Calculated properties

gaseous RhO(CH2CHCH2)(CO)2 / r2SCAN-D4//ωB97X-D3(BJ) (remark: a species has a lower, rearranged form) / energy of the triplet relative to the singlet 25.2 kJ/mol